First-principles data

crystal; symmetry; system; theory; remark; result
Al3Sc; Pm-3m; coherent twin boundary on (111); r²SCAN; not checked against measurements; planar fault energy 72.7 mJ/m²
amorphous In-Ga-O with In:Ga = 1:2; -; "Ga atom (bonded to 5 O; 3.94 Å from the defect) at an O vacancy holding one H (charge +1; as H on metal; the missing O was bonded to 2 In and 1 Ga; nearest metals Ga at 1.9 Å, In at 2.2 Å, In at 2.4 Å, Ga at 3.0 Å and Ga at 3.4 Å)"; r²SCAN; "not checked against measurements; a learned potential made the glass; without the cell's charged background, about 0.2 eV higher per unit of positive charge; with the core hole its sign may differ"; "initial-state Ga 1s core-level binding energy shift relative to the Ga average in the defect-free film 0.23 eV; initial-state chemical shift of the Ga 1s XPS binding energy from the same atom's defect-free value 0.06 eV"
gaseous SiH(NEt2)⁻; -; doublet, anion of: (diethylamido)hydridosilicon; ωB97X-D3(BJ); more diffuse functions might bind the anion more; "Hirshfeld charge of the silicon atom -0.45 e; q_Hirshfeld(terminal H on central Si) -0.16 e; Hirshfeld charge on the NEt2 ligand -0.40 e; Hirshfeld spin population on the Si atom 0.79; Hirshfeld spin on the terminal H bound directly to the central Si 0.04; Hirshfeld spin on the diethylamide ligand 0.18"
α-Al2O3; R-3c; Si on Al's site next to a vacancy of Al, charge -1, spin 1/2, about C1 symmetry, nucleus: Al with 6 O at 1.86 to 1.94 Å, 1.89 Å from the atom with the most spin; HSE06; -; "²⁷Al quadrupolar coupling constant -3.71 MHz; η_EFG 0.64; net spin within the atom's Voronoi cell -0.005 electrons; l = 0 projected spin population in the atom's PAW sphere -0.002 electrons; local p-channel spin population (PAW-sphere projection) -0.004 electrons; Nd↑ − Nd↓ in the atom's PAW sphere -0.001 electrons"
ZrO2 (polar orthorhombic, No. 29) doped with Sc and Ta on 6.25% and 6.25% of the cation sites respectively; -; stress-free, one quasi-random Zr28Sc2Ta2O64 cell, uniform polarization reversal with the polar and spacer layers swapping roles; PBEsol; "the same calculation in r2SCAN+rVV10 missed its lab check; another path to the same state is lower; real films switch at far lower fields"; "intrinsic Ec from the steepest slope of the path (forward) 15.1 MV/cm; intrinsic coercive field from the maximum slope of the switching path, backward 14.4 MV/cm"
a-HfO2 slab with 6.7 surface OH per nm²; -; "reaction [C4H9O3P]H* + Hf(NEtMe)4 → [C4H9O3P]Hf(NEtMe)3* + HNEtMe (Hf(NEtMe)4 = tetrakis(ethylmethylamido)hafnium) at a full inhibitor layer of butylphosphonic acid (bound by BuPO3H2 + OH* → PC4H10O3* + H2O; 3.3 per nm²), less one molecule per cell,, 1.19 nm² cell"; rev-vdW-DF2//r2SCAN+rVV10; "not checked against measurements; an unconfirmed saddle; one patch of a glass that a learned potential made"; "transition-state energy referenced to the reactants at infinite separation -0.53 eV; activation energy from the adsorbed state 0.63 eV"
rearranged amorphous Si3N4 with NH2 and NH groups; -; one impact of a neutral 15 eV Ar atom, incident along the normal, aimed at a point 0.1 Å from the middle of the widest gap between the top atoms, on a line that passes 1.87 Å from H 2.1 Å below the top and 0.54 Å from N 3.1 Å below the top, slab at 0 K; PBEsol molecular dynamics; "not checked against measurements; one trajectory, not a mean; a learned potential made the glass"; "exit energy of the reflected Ar 2.21 eV; reflected Ar energy as a percentage of its incident energy 14.7 %"
amorphous Ta2O5 with 4.7 OH per nm²; -; "reaction O-[C5H13O2Si]* + MoO2Cl2 → O-MoO2Cl* + [C5H13O2Si]Cl at a full inhibitor layer of trimethoxy(propyl)silane (bound by Si(nPr)(OMe)3 + H* → SiC5H13O2* + CH4O; 1.6 per nm²), less one molecule per cell,, 1.27 nm² cell"; rev-vdW-DF2//r2SCAN+rVV10; "not checked against measurements; an unconfirmed saddle; one patch of a glass that a learned potential made; the slab has a lower form"; "transition-state energy referenced to the reactants at infinite separation 0.98 eV; activation energy from the adsorbed state 1.96 eV"
the reaction Ir(CH2CHCH2)3* → Ir(CH2CHCH2)2(CH2CCH2)* + H* on Ir(211); -; -; RPBE//rev-vdW-DF2; -; "activation barrier relative to the adsorbed reactant 1.47 eV; energy of the activated complex relative to the reactant in the gas phase -1.39 eV"
wurtzite AlN; P63mc; Zn on Al's site next to interstitial H, in its lowest form at each charge; HSE06; not checked against measurements; "defect relaxation volume for q = 0 8.3 Å3; slope of the defect formation energy versus biaxial strain in the (001) plane (tensile positive) for charge state 0 -114 meV/%; dE_f/dε (uniaxial stress ∥ [100], tensile ε > 0, q = 0) -41 meV/%"
sinoite (disilicon dinitride oxide); -; Al_Si–H_i, charge -1, spin 1/2, about C1 symmetry, nucleus: H with 2 O at 2.39 to 2.46 Å and 2 N at 2.46 to 2.55 Å, part of the defect and with the most spin; r2SCAN on HSE06 geometries; this charge is never the stable one; "¹H isotropic hyperfine coupling constant 1399 MHz; ¹H dipolar hyperfine coupling T (A∥ = a_iso + 2T) -0.88 MHz; net spin within the atom's Voronoi cell 0.827 electrons"
CHC(ads) on RuAl(110), mixed Al–Ru termination; -; 1.01 nm² cell; RPBE//rev-vdW-DF2; "not checked against measurements; at best metastable in rev-vdW-DF2; a forced packing, past saturation"; E_f per adsorbate at 8.9 nm⁻² (average, referenced to CH4(g) and H2(g)) 3.93 eV